Simulation summary

tetragonal YNi6Pt24Pb (space group P4/mmm, no. 123) / DFT (r2SCAN) (remark: with spin-orbit coupling) / energy relative to competing phases 53 meV/atom
Al3Si2 (space group P4132) / DFT (r2SCAN) / mass density 3.03 g/cm^3 / energy of cohesion 3.76 eV atom⁻¹ / DOS at the Fermi level 0.367 per eV per atom
half-Heusler NbRuSb (space group F-43m, no. 216) / the study of doping limits (r2SCAN, against HSE06's band edges) / p-type Fermi level limit above E_v -0.10 eV / E_C − E_F at the n-type doping limit -0.40 eV
zircon ScVO4 / r2SCAN+rVV10 / E_f -3.2 eV atom⁻¹
wurtzite-derived orthorhombic ZnSnN2(010) surface (space group Pna2_1, no. 33) / DFT (r2SCAN) / surface energy γ 1.6 J/m2
Ni4SnGe (space group Pmn21), slab: large / DFT (r2SCAN) (remark: −0.71 eV on another face) / H adsorption energy (r2SCAN) -0.34 eV
monoclinic CuAl3O6 (space group Cm, no. 8) / r2SCAN+U / mass density 4.15 g/cm^3 / energy relative to competing phases 89 meV/atom
cubic Zr6Ta2C7(100) surface (space group Fm-3m, no. 225) / DFT (r2SCAN) / surface energy γ 1.7 J/m2